{"formula": "AlAs4BGa2", "sg": "Cm, monoclinic", "xc": "WC", "calculated smallest direct gap [eV]": 0.590}
{"formula": "Ag2AsS4Tl(010) surface", "sg": "I222, orthorhombic", "case": "film thickness 10.1 Å", "xc": "WC", "calculated smallest direct gap [eV]": 1.254}
{"formula": "InSe2", "sg": "C2/m, monoclinic", "case": "2D sheet, 2 layers thick", "xc": "rVV10", "remark": "doubtful: the gap is so narrow that the bands may be crossed or inverted", "calculated smallest direct gap [eV]": 0.520}
{"formula": "O5RbSr2Ta(010) surface", "sg": "Immm, orthorhombic", "case": "film thickness 6.2 Å", "xc": "HSE03+SOC", "calculated smallest direct gap [eV]": 3.104}
{"formula": "wurtzite CdSe", "sg": "P6_3mc, hexagonal", "lab value": "band gap = 1.7 eV (bulk)", "xc": "HSE06@PBE", "calculated smallest direct gap [eV]": 1.388}
{"formula": "Al2GaPSb2(010) surface", "sg": "Cm, monoclinic", "case": "film thickness 6.3 Å", "xc": "r2SCAN+D3(BJ)-ATM", "calculated smallest direct gap [eV]": 0.684}
{"formula": "AgHg2AlS4", "sg": "I-42m", "case": "(100) surface, 11.5 Å film", "xc": "HSE06", "calculated smallest direct gap [eV]": 2.302}
{"formula": "LaBiO4", "sg": "C2/c", "case": "(001) surface, 6.2 Å film", "xc": "r²SCAN", "calculated smallest direct gap [eV]": 1.346}